| Crystal | System | Method | Remark | Result |
|---|---|---|---|---|
| amorphous InGaZnO4 of low density (5.53 g/cm³) | O atom (neighbours Ga at 1.85 Å (which has 4 O), Ga at 1.89 Å (4 O), Zn at 2.03 Å (4 O); 2.53 Å from the defect) at an O vacancy (charge +2; the missing O was bonded to 1 In, 1 Ga and 1 Zn; nearest metals Zn at 2.4 Å, In at 2.5 Å, Ga at 2.7 Å, Zn at 3.0 Å and In at 3.2 Å) | r2SCAN | not checked against measurements; a learned potential made the glass; without the cell's charged background, about 0.2 eV higher per unit of positive charge; with the core hole its sign may differ | initial-state O 1s binding-energy shift (relative to its element's mean in the defect-free film) 1.20 eV; initial-state O 1s binding-energy shift (relative to the same atom without the defect) 0.67 eV |
| chlorine adatom on amorphous HfO2 with a surface OH density of 6.7 per nm² | surface concentration 0.84E14 cm-2 | r²SCAN+rVV10 | one small patch, and a learned potential made the glass | deformation energy of the surface 1.94 eV; interaction energy of the deformed adsorbate and surface -3.52 eV; nonlocal dispersion term of the adsorption energy -0.16 eV; zero-point energy change on adsorption 0.03 eV; highest harmonic wavenumber of the adsorbate 251 cm-1 |
| amorphous SiO2 with 4.1 OH per nm² | reaction O-H* + Hf(NMe2)4 → O-Hf(NMe2)3* + HNMe2 (Hf(NMe2)4 = tetrakis(dimethylamido)hafnium) at a full inhibitor layer of trimethoxy(propyl)silane (bound by Si(nPr)(OMe)3 + H* → SiC5H13O2* + CH4O; 2.8 per nm²), 1.45 nm² cell | HSE06-D3(BJ)//r²SCAN+rVV10 | not checked against measurements; from a constrained structure, not a true saddle; one patch of a glass that a learned potential made; the slab has a lower form | transition-state energy (relative to the separated reactants) 1.92 eV; activation barrier (from the adsorbed state) 2.64 eV |
| adsorbate-free Mo (110) facet | Cl atom (bonded to 3 Mo of the surface; one of 3 alike) of reacted GaCl3 (split into Ga (on Mo) and 3 × Cl (on Mo)), areal coverage of 0.89 per square nanometer | PBEsol ΔSCF on r²SCAN+rVV10 geometries | its lab check passed, but had no case like this; other products may be lower | core-level Cl 2p3/2 binding energy (from the Fermi level, calibrated to one measured line) 199.42 eV |
| clean Si(001)-(2×1) surface | reaction SiH2Cl2(g) → SiHCl2* + H* (dissociative adsorption) at neighbouring atoms of two dimers in one row (bare Si and bare Si), 2.36 nm² slab cell | transition-state theory on rev-vdW-DF2//r²SCAN+rVV10 | r2SCAN+rVV10 missed its lab check on barriers; the path was followed in a higher electronic state | log10 of the rate constant of crossing the barrier in s⁻¹ (from the adsorbed state, 800 °C) 11.0; log10 of the rate constant of crossing the barrier in s⁻¹ (from the adsorbed state, 1000 °C) 11.2 |
| Hf0.5Zr0.5O2:La (Pca2₁, 6.25% cation-site substitution, 1.56% of O sites vacant for charge balance) | epitaxial constraint: polar phase (001), biaxial strain -1%, orientation of lowest energy for this phase, 1 SQS, Hf15Zr15La2O63 | r²SCAN+rVV10 | - | mean Bader charge of La 2.13 e; mean Bader charge of Hf 2.72 e; mean Bader charge of Zr 2.68 e; mean Bader charge of O -1.35 e |
| CH2C(CH2)CH2O adsorbed on Ru(0001) | - | optB88-vdW//rev-vdW-DF2 | the same calculation in rev-vdW-DF2 missed its lab check | formation energy (against CH4(g), H2O(g) and H2(g)) 2.78 eV |